DFT results

We ran WC on KLaTi2O6 in P4/mmm (+3.6% shear strain between [100] and [001]) and found that its electron effective mass m* is 0.61 m₀.